Calculated properties

- Lu2NbPO8 (P-42m): MACE-MPA-0+D3(BJ) (machine-learned potential) (remark: doubtful: the cell and its end members may not have kept one structure) energy relative to the composition-weighted average of LuPO4 and LuNbO4 in their P4/nbm forms 7.822 meV/atom